formula; space group; system; method; magnetic moment [μB/atom]
LaTaFeSn2; Cmme; 1 + 1 superlattice; DFT (r2SCAN); 0.48